Simulation summary

Mg3CdAs8 in C222 was studied in r²SCAN, where its E_form equals -0.36 eV atom⁻¹.
Pd4Sn in P2/m, No. 10 was studied in HISS (remark: doubtful: it relaxed to a cell whose proportions differ from the given one's by over 8%), where its DOS near EF (about ±0.4 eV) equals 0.274 states/eV per atom.
SnB in R3m was studied in DFT-LDA, where its cell volume per atom equals 15.8 Å^3/atom.
SnSi3O8 in P-4 was studied in r²SCAN (remark: doubtful), where its directionally averaged hole effective mass (harmonic mean) equals 4.789 m_0.
Ti2CuAl3 in R-3m, No. 166 was studied in r²SCAN, where its cell volume per atom equals 15.1 Å^3/atom.
Within HSE, WC-type NbN in P-6m2 is found to have an E_form of -1.29 eV atom⁻¹. Experimentally, NbN (phase not stated) has a formation enthalpy of -59 kcal/mol (298 K).
Within TPSS, NbNi in P4/mmm, No. 123 is found to have a DOS near EF (about ±0.2 eV) of 0.942 states/eV per atom and an average Fermi velocity of 4.449 10⁵ m/s.
ordered ZnS0.25Te0.75 in Pmm2, No. 25 was studied in GGA-PBEsol, where its cell volume per atom equals 25.5 Å^3/atom.